Computed values

| Formula | Functional | Remark | Result |
|---|---|---|---|
| In adatom on monolayer 1H-MoS2 (free-standing, one S vacancy in the upper face) under 4% biaxial tension | RPBE on r2SCAN+rVV10 geometries | the same calculation in r2SCAN+rVV10 missed its lab check | most favourable site energy, adatom on the perfect sheet taken as zero -0.51 eV; saddle-point energy for permeation through the sheet, relative to an adatom on the pristine sheet 4.04 eV |
| single chlorine atom on a suspended graphene membrane with one six-membered ring removed and the 6 pore-rim atoms replaced by nitrogen | RPBE-D3(0) on r2SCAN+rVV10 geometries | r2SCAN+rVV10 missed the one such barrier measured; partly strain, at r2SCAN+rVV10's lattice constant | saddle-point energy for passage through the sheet, relative to the pristine-sheet adatom 1.13 eV |